First-principles data

Formula & Space group & Case & Theory & Remark & Result \\
\hline
reaction Hf(NH3)Cp2Cl* → Hf(NH2)Cp2Cl* + H* on Hf/N-terminated HfN(100) & - & - & rev-vdW-DF2 & this method puts whole depositions too far uphill & energy change of the surface reaction, each species adsorbed on its own -2.41 eV \\
bare CoSi2(111), ending in a Si-Co-Si trilayer & - & ordered monolayer of the amine C18H39N (R-NH2 → RNH2*, R = octadecyl), surface density 5.47 molecules per nm², 2 in each cell & optB88-vdW on rev-vdW-DF2 geometries & not checked against measurements; noisy by about 0.05 eV & work function of the unfunctionalized surface 5.31 eV \\
adsorbate-free Cu (111) facet & - & Al atom (in C4H10AlO; bonded to O and C, and to 3 Cu of the surface) of the adsorbed product of the step AlMe2(OiPr) → AlMe(OiPr)* + Me*, coverage 1.14 × 10¹⁴ cm⁻² & PBEsol ΔSCF on r2SCAN+rVV10 geometries & its lab check passed, but had no case like this; its calibration, in a metal, may not carry over; the product may have lower forms & Al 2p3/2 core-level binding energy relative to EF (calibrated against one experimental peak) 72.87 eV \\
ZrSiO4 & I41/amd & Re on Si's site & r2SCAN with HSE06 band edges & spin-orbit coupling matters here, and is left out; less sure for a partly filled d or f shell; the host's gap may be too narrow & trap level Et − Ev (+3/+2) 1.60 eV; trap depth Ec − Et (+3/+2) 4.85 eV; trap level Et − Ev (+2/+1) 2.47 eV; trap depth Ec − Et (+2/+1) 3.98 eV; trap level Et − Ev (+1/0) 3.80 eV; donor ionization energy (+1/0) 2.65 eV \\
added W atom in a-Si₃N₄ & - & total charge +3, EF halfway between the band edges, sample mean over cells with the metal at each cell's lowest-energy site & r2SCAN meta-GGA & not checked against measurements; a learned potential made the glass; the guest binds to a flaw of the glass in some cells; the glass settled further in some cells & solution energy referenced to bulk W 5.24 eV; insertion energy relative to an isolated W atom -2.69 eV \\
2H-molybdenum diselenide & - & manganese in an interstitial position (Mnᵢ) & r2SCAN+rVV10 with HSE06 band edges & a lower state may be missing; such peaks were too low in GaN & luminescence peak if a centre of charge +1 captures a hole radiatively 0.91 eV \\
NbAl3 & I4/mmm & dissolved Zn, rich limits set by the pure elements or spontaneous vacancies, ignoring other compounds & optB86b-vdW on r2SCAN geometries & the same calculation in r2SCAN missed its lab check & activation energy for Al-vacancy-mediated diffusion at equilibrium under Nb-rich conditions, referenced to the most stable site 2.72 eV; Al-rich equilibrium activation enthalpy of diffusion via V_Al, with its most stable site as the zero of energy 3.28 eV \\
SiH₂Cl₂ on clean InAs(110) & - & coverage 0.64 per nm², reacted: split into SiH2Cl (on As) and Cl (on In), 1 Si-Cl bond opened & RPBE-D3//r2SCAN+rVV10 & the same calculation in r2SCAN+rVV10 missed its lab check; other products may be lower & reactive adsorption energy from the gas (negative if exothermic) -0.61 eV \\
clean hexagonal La₂O₃(0001) slab & - & ordered monolayer of the carboxylic acid C13H26O2 (R-COOH → RCOO* + H*, R = dodecyl, H* on a surface anion), surface density 2.99 molecules per nm², 2 in each cell & rev-vdW-DF2 & not checked against measurements; includes a rearrangement of the surface & reaction energy per molecule relative to the uncoated surface and gas-phase molecules (negative = favorable) -2.73 eV; ΔE_rxn per unit area (vs uncoated surface + gas, negative if exothermic) -8.2 eV/nm² \\
hydrogen interstitial defect in a-Sn-Zn-O, Sn/Zn = 1/1 & - & 155-atom model no. 3 & HSE06 (relaxed in HSE06) & a learned potential made the glass; the activation energy is too high, to judge by measurements on In-Ga-Zn oxides & percolation threshold energy for long-range hopping above the most stable site, charge state +1 1.16 eV \\
gas-phase reaction LaCp2(SMe) → LaCp2 + SMe & - & - & a collision-limit estimate on CCSD(T)//PBE0-D3(BJ) & not checked against measurements; a large T1 diagnostic & upper bound on log10(k∞/s⁻¹) at 200 °C -22.0; upper bound on log10(k∞/s⁻¹) at 300 °C -14.8; upper bound on log10(k∞/s⁻¹) at 400 °C -9.8 \\
hydroxylated (111)-oriented slab of bixbyite In₂O₃ with 3.4 bridged OH groups per nm² & - & surface O atom (bonded to In, and to Zr of the adsorbate; 0.6 Å above the adsorbate-free surface's top heavy atom) beside the adsorbed product of the step O-H* + ZrCp(NMe2)3 → O-Zr(C5H5)(NMe2)2* + HNMe2, coverage 0.56 × 10¹⁴ cm⁻² & r2SCAN+rVV10 & the product may have lower forms & length of the O–In bond 2.12 angstrom; oxygen–zirconium bond distance to the adsorbate 1.85 angstrom \\
amorphous In-Ga-O with In:Ga = 1:2 & - & O atom (neighbours Ga at 1.86 Å (which has 5 O), Ga at 1.98 Å (4 O), In at 2.07 Å (5 O); 2.44 Å from the defect) at interstitial H (charge -1; as H on metal; nearest metals Ga at 1.6 Å, Ga at 2.0 Å, Ga at 2.9 Å, Ga at 3.0 Å and In at 3.1 Å) & LAK ΔSCF on r2SCAN geometries & not checked against measurements; a learned potential made the glass; usually not the lowest form at this charge; without the cell's charged background, about 0.2 eV higher per unit of positive charge & O 1s core-level shift (CLS) from the mean O binding energy in the pristine film -0.40 eV \\
S-site-doped 2H-MoS₂ (P63/mmc) with an atomic ratio Br/(S + Br) of 1% (3.7×10²⁰ cm⁻³) & - & bulk layered crystal, periodic neutral dopants, undoped r2SCAN+rVV10 lattice, site symmetry m, no SOC & LAK on r2SCAN+rVV10 geometries & not checked against measurements; another form is close in energy, and other methods may prefer it & Br-projected weight of the conduction-band edge 1.6 %; exchange splitting of the conduction band minimum (minority minus majority spin) -0.004 eV \\
complex of an O vacancy and 2 substitutional Al (replacing 2 neighboring Hf) close to the amorphous HfO₂/amorphous SiO₂ interface & - & 1.2 Å from interface 1 on the amorphous HfO₂ side & HSE06 hybrid DFT & one site in one model & total spin magnetisation in charge state -2 0.00 Bohr magnetons \\
added Ag atom in a-Si₃N₄ & - & energetically preferred site of each cell, arithmetic mean over cells & HSE06 on r2SCAN geometries & not checked against measurements; a learned potential made the glass; the guest binds to a flaw of the glass in some cells; a charge between them is left out, as it didn't stay on the guest & trap level Et − Ev (+1/−1) 2.55 eV \\
AbBcA BaCcB to AbBcA CbAaC sliding transition in a bilayer of α-In₂Se₃-type In₂S₃ with the fourfold sides outward & - & εxx = εyy = +2%, atomic planes listed from the bottom, A/B/C for anions and a/b/c for cations & DFT-LDA & not checked against measurements; the LDA lacks long-range dispersion & binding energy between the layers 10.79 meV/Å^2 \\
am-Ga₂O₃ & - & Ga atom (bonded to 4 O; 3.89 Å from the defect) at an O vacancy with one H 2.6 Å away (charge -1; as H on metal; the missing O was bonded to 4 Ga; the metals nearest to the vacant site are Ga at 1.5 Å, Ga at 1.8 Å, Ga at 2.3 Å, Ga at 2.3 Å and Ga at 3.3 Å) & LAK on r2SCAN geometries & such values missed their lab check; a learned potential made the glass; metals trap two of the electrons & ⁷¹Ga C_Q 13.7 MHz \\
the aqueous cleavage of the Si-Si bond of SiH2-SiH2 in the ring SiH2(SiH2)5 (a cluster model of amorphous silicon) by HF2⁻ & - & 3 further explicit waters, etchant at 1 mol/L, associative path & LC-ωPBE-D3(BJ)/SMD//B3LYP-D4 & this method missed its lab check & effective activation Gibbs energy at 25 °C (maximum rise above the lowest preceding minimum, reactants included) 118.9 kJ mol⁻¹; log10 of the Eyring rate constant per bond (s⁻¹) at 25 °C and 1 M etchant -8.0 \\
monoclinic ZrO2 & P21/c & Sr on Zr's site next to a vacancy of O, charge -1, spin 1/2, on the O site with 3 Zr at a mean 2.09 Å, about C1 symmetry, nucleus: O with 4 Zr at 2.10 to 2.28 Å, 5.54 Å from the atom with the most spin & HSE06 hybrid DFT & - & p-projected spin magnetization within the atom's PAW sphere 0.006 electrons \\
fluorinated wurtzite ZnO(10-10), with 11.9 F per nm² & - & surface Zn atom (bonded to 2 F and O, and to C of the adsorbate; 1.2 Å below the adsorbate-free surface's top heavy atom) beside reacted AlMe2Cl (split into C2H6Al (on F, O and Zn) and Cl (on Zn)), coverage 0.75 per nm² & HSE06 ΔSCF on r2SCAN+rVV10 geometries & its lab check passed, but had no case like this; the surface is metastable, as it has a lower form; other products may be lower & Zn 2p3/2 chemical shift referenced to the substrate's own Zn 2p3/2 line 0.35 eV \\
amorphous In-Ga-Zn oxide (In:Ga:Zn = 1:3:6) & - & O atom (bonded to 1 Ga and 3 Zn; 3.46 Å from the defect) at an O vacancy holding one H (charge +1; as H on metal; the missing O was bonded to 2 Ga and 2 Zn; nearest metals Zn at 1.8 Å, Ga at 1.9 Å, Ga at 2.4 Å, Zn at 2.4 Å and Ga at 3.5 Å) & r2SCAN meta-GGA & not checked against measurements; a learned potential made the glass; without the cell's charged background, about 0.2 eV higher per unit of positive charge; with the core hole its sign may differ & O 1s binding energy shift in the initial-state approximation, relative to the O mean in the pristine film -0.17 eV; O 1s binding energy shift without final-state effects, relative to the same atom in the absence of the defect -0.28 eV \\
wurtzite aluminum nitride & - & carbon–magnesium defect pair (C_N–Mg_Al), most stable geometry for each charge state & HSE06 hybrid DFT & the pair may not be bound; not checked against measurements & trap level Et − Ev (−1/−2) 3.06 eV; pressure dependence of the (-1/-2) level above EV, d(ET − EV)/dP 6 meV/GPa; linear pressure coefficient of E_CBM − ε(-1/-2) 38 meV/GPa \\
rhombohedral barium titanium oxide & - & iron substituting for titanium (Fe_Ti) & HSE06 hybrid DFT & this method missed its lab check on levels & zero-phonon transition energy for hole capture by the q = -2 defect 2.80 eV; lattice relaxation energy for hole capture by the -2 charge state 0.98 eV; ⟨ħω⟩ (h⁺ capture, initial q = -2) 78 meV; Huang–Rhys factor (lower bound) for hole capture in the -2 charge state 12.6; classical hole capture barrier (q = -2) 0.85 eV; luminescence peak if a centre of charge -2 captures a hole radiatively 1.82 eV \\